Calculated properties

## hydroxylated monoclinic HfO2(001), with 7.6 bridging OH per nm², reaction O-H* + ZrCp(NMe2)3 → O-Zr(C5H5)(NMe2)2* + HNMe2 (first ligand exchange), 1.06 nm² cell
rev-vdW-DF2//r²SCAN+rVV10 results
remark: not checked against measurements
adsorption energy before reaction (negative if bound): -0.89 eV
reaction energy (from the separated reactants to the separated products): -1.58 eV
reaction energy (from the separated reactants to the separated products, at the best site found): -1.99 eV
reaction energy (from the separated reactants to the adsorbed products, before desorption): -1.38 eV

## otherwise H-saturated Ge(110) surface, band of the Ge-H stretch of GeH bonded to four Ge (one mode per cell) at the reacting site after the step GeH3* → GeH* + H2(g) (at two bonded surface atoms (Ge-GeH3 and Ge-H)), 1.4 nm² supercell
r²SCAN+rVV10 results
remark: not checked against measurements; this method's intensities are noisy on Si and Ge, and weak ones by twofold or more; the product may have lower forms
infrared intensity (per cell, field normal to the surface): 4.5 km/mol

## clean W(110) surface, reaction [S]* + Ta(NMe2)5 → NMe2* + [S]Ta(NMe2)4 (Ta(NMe2)5 = pentakis(dimethylamido)tantalum) at a full inhibitor layer of butanethiol (bound by BuSH → C4H9* + S* + ½ H2; 2.7 per nm²), surface cell area 1.48 nm², p = 10 Pa
transition-state theory on optB88-vdW//r²SCAN+rVV10 results
remark: not checked against measurements; with estimated vibrations
log10 of the rate constant of the reaction from the adsorbed state in s⁻¹ (250 °C): -13.0

## cubic diamond (C), interstitial Cr (Cr<sub>i</sub>) diffusion, path: the lowest for long-range travel, charge 0
DFT (r2SCAN) results
remark: a rival form or path lies close; it may have changed its form; this method missed its lab check
migration barrier at +1% strain under uniaxial stress along [110] in the most favourable orientation: 3.373 eV

## α-cristobalite SiO2(101) with 4.9 single silanols per nm², C atom (bonded to 3 H and C; one of 5 alike) of intact adsorbed Ta(OEt)5, coverage 0.61 per nm²
r²SCAN+rVV10 results
bond length C-H: 1.09 Å
bond length C-C: 1.52 Å
height above the adsorbate-free surface's top heavy atom: 1.8 Å

## hexagonal Zr (P6<sub>3</sub>/mmc), inclusion of four cubically stacked layers on (0001), upper and lower faces combined
LDA on r²SCAN geometries results
remark: not checked against measurements
fault energy: 294 mJ/m²

## N_O defect in a-In-Ga-Zn-O with a cation ratio of In:Ga:Zn = 2:3:1, charge state 0, bonded neighbors of N: Ga (1.86 Å), Ga (1.92 Å), In (2.26 Å)
DFT (r2SCAN) results
remark: a learned potential made the glass
Bader charge of that N: -1.16 e

## dissociation of adsorbed N(CH<sub>3</sub>)<sub>2</sub> into CH<sub>3</sub>NCH<sub>2</sub>* and H* on Si-terminated NbSi<sub>2</sub>(10-12)
harmonic transition-state theory on r²SCAN+rVV10//rev-vdW-DF2 results
remark: the same calculation in rev-vdW-DF2 missed its lab check on barriers
log10 of the forward rate constant in s⁻¹ (200 °C): -1.8
log10 of the forward rate constant in s⁻¹ (300 °C): 0.8
log10 of the forward rate constant in s⁻¹ (400 °C): 2.6
log10 of the backward rate constant in s⁻¹ (300 °C, per site at unit coverages): 2.4

## the reaction BC* → B* + C* on Al-terminated γ-TiAl(110)
RPBE//rev-vdW-DF2 results
remark: not checked against measurements
reaction energy (each species adsorbed separately): 0.63 eV

## reactant complex (RC) of the silylation AlF<sub>3</sub>(g) + Si<sub>2</sub>H<sub>6</sub>(g) → Al(SiH<sub>3</sub>)F<sub>2</sub>(g) + SiH<sub>3</sub>F(g), total electron spin 0
PW6B95-D3(BJ)//ωB97X-D3(BJ) results
remark: not checked against measurements
enthalpy at 298 K relative to the separated reactants: -44.3 kJ/mol

## (CH<sub>3</sub>)<sub>3</sub>CN adsorbed on the Al-terminated Al<sub>3</sub>Ta(110) surface
r²SCAN+rVV10//rev-vdW-DF2 results
remark: the same calculation in rev-vdW-DF2 missed its lab check
formation energy (against CH4(g), NH3(g) and H2(g)): 1.92 eV

## gas-phase dissociative ionization e⁻ + SiH2(thf) → SiH2⁺ + THF + 2 e⁻, thf: tetrahydrofuran
ωB97M-V//ωB97X-D3(BJ) results
remark: not checked against measurements
thermochemical threshold energy at 0 K: 9.98 eV

## HCN on CN/Ir(111) at a precoverage of 6.8 CN/nm², 1.03 nm² surface supercell
RPBE//rev-vdW-DF2 results
remark: the same calculation in rev-vdW-DF2 missed its lab check on clean surfaces; the search may have missed a lower arrangement of the layer
adsorption energy (negative if bound): -0.75 eV
change in adsorption energy from the clean surface (positive if weaker): -0.08 eV

## the gas-phase reaction Al(CH3CH(CH2)CH3)2(iPr-amd) → Al(CH3CH(CH2)CH3)(iPr-amd)(CH3) + CH3CHCH2, iPr-amd: N,N'-diisopropylacetamidinate
ωB97M-V//PBE0-D3(BJ) results
remark: not checked against measurements
reaction enthalpy at 298 K: 81.7 kJ/mol

## otherwise adsorbate-free GaAs(110) surface, reaction H2(g) + CH3* → H* + CH4(g) (exchange with a surface group; the molecule's H atom bonds to the surface group's C atom, and the rest of the molecule stays on the surface) at a surface Ga atom, adjacent As-H group, surface supercell of 1.35 nm²
transition-state theory on ωB97M-V//r²SCAN+rVV10 results
remark: not checked against measurements
log10 of the rate of crossing the barrier in s⁻¹ (from the gas at 1 Torr, per free site, 400 °C): -8.5
log10 of the rate of crossing the barrier in s⁻¹ (from the gas at 1 Torr, per free site, 550 °C): -6.3
log10 of the rate of crossing the barrier in s⁻¹ (from the gas at 1 Torr, per free site, 700 °C): -4.8

## polar orthorhombic (Pca21) ZrO2 with Gd on 6.25% of the cation sites and Ta on 6.25% of the cation sites, stress-free, one quasi-random Zr28Gd2Ta2O64 cell, uniform polarization reversal with the polar and spacer layers swapping roles
DFT (PBEsol) results
remark: not checked against measurements
switching barrier: 34.1 meV per formula unit
energy of the reversed state relative to the start, with the dopants left in place: -2.2 meV per formula unit
spontaneous polarization (half the charge switched along c): 53.9 μC/cm²

## NH<sub>3</sub>/HfSi(210) adsorption system (Si-terminated surface, crystal axes chosen so that b < c < a)
optB88-vdW//rev-vdW-DF2 results
remark: the same calculation in rev-vdW-DF2 missed its lab check on binding energies
harmonic free energy of adsorption at 10 Pa (200 °C): -0.20 eV
harmonic free energy of adsorption at 10 Pa (300 °C): 0.01 eV
harmonic free energy of adsorption at 10 Pa (400 °C): 0.22 eV

## Al (Fm-3m), W on Al's site at the intrinsic stacking fault on (111)
PBEsol on rescaled r²SCAN geometries (VASP) results
remark: not checked against measurements; a relaxation didn't converge; the reference site may not be converged
segregation energy (on the site nearest the fault plane, negative if bound): 0.022 eV
segregation energy (on the lowest site near the fault, negative if bound): -0.066 eV

## gas-phase protolytic ligand exchange between Rh(CH<sub>2</sub>CHCH<sub>2</sub>)<sub>3</sub> and CH<sub>3</sub>CH(CH<sub>3</sub>)OH forming Rh(CH<sub>3</sub>CH(CH<sub>3</sub>)O)(CH<sub>2</sub>CHCH<sub>2</sub>)<sub>2</sub> and CH<sub>3</sub>CHCH<sub>2</sub>
ωB97X-D3(BJ) results
reaction entropy at 298 K and 1 bar: 9.1 J/(mol K)
zero-point contribution to the reaction enthalpy: -5.4 kJ/mol

## HF/amorphous InGaZnO<sub>4</sub> adsorption system with a bare substrate, molecular adsorbate, areal density 0.86 nm⁻²
r²SCAN+rVV10 results
remark: one small patch, and a learned potential made the glass; at best metastable, as a reacted form is lower in r2SCAN+rVV10
net Bader charge on the adsorbate: -0.10 e
vacuum level shift on adsorption: 0.15 eV

## OH-terminated amorphous TiO<sub>2</sub> (4.1 OH nm⁻²), MoOCl4 adsorbed, 1.46 nm² surface unit cell
transition-state theory on rev-vdW-DF2//r²SCAN+rVV10 results
remark: not checked against measurements; one patch of a glass that a learned potential made
Arrhenius activation energy of molecular desorption (250 °C): 0.86 eV
log10 of the rate constant of molecular desorption in s⁻¹ (150 °C): 7.6
log10 of the rate constant of molecular desorption in s⁻¹ (250 °C): 9.6
log10 of the rate constant of molecular desorption in s⁻¹ (350 °C): 10.9
log10 of the rate constant of molecular desorption in s⁻¹ (450 °C): 11.8

## cubic Si (Fd-3m), pure shear stress on the (111) plane in the [-1-12] direction
DFT (r2SCAN) results
strain normal to the plane (at 21% shear strain): 1.1 %

## gas-phase dissociative ionization e⁻ + TiCpH2 → TiCpH⁺ + H + 2 e⁻
ωB97M-V//ωB97X-D3(BJ) results
remark: not checked against measurements
thermochemical threshold energy at 0 K: 9.04 eV

## unimolecular decomposition of ZrH<sub>2</sub>Cl<sub>2</sub>(g) to ZrHCl<sub>2</sub>(g) and H(g)
ωB97M-V//ωB97X-D3(BJ) results
remark: not checked against measurements
bond dissociation energy at 0 K: 2.99 eV